At the r2SCAN meta-GGA level, tetragonal Nb6MnRu (I4/mmm) shows a fractional change in magnetic moment per fractional change in volume of 2.60 and a bulk modulus of 173 GPa.